First-principles data

| compound | symmetry | system | functional | static k value |
|---|---|---|---|---|
| Na2Ga2O2SSe | Pm | +2% biaxial strain in the (001) plane, other dimensions held | DFT (PBEsol) | 7.7 |